* TaAg3Pt5 [Imm2]: GGA-PBEsol mean distance from Ag to its 12 nearest neighbours 2.813 Å
* Ag₂Au₃Sn [C2]: r²SCAN mean distance from Ag to its 12 nearest neighbours 2.962 Å, mean distance from Au to its 12 nearest neighbours 2.963 Å